| crystal | space group | case | functional | result |
|---|---|---|---|---|
| SnTe | Pnma | sheet, 2 layers | r2SCAN+rVV10 | mean distance to the nearest neighbour 2.950 Å; height between the outermost atoms 9.512 Å; mean spacing of the layers 6.371 Å |
| Ba2SrCd6N6 | P-31m | - | hybrid DFT (HSE06) | computed band gap 0.63 eV |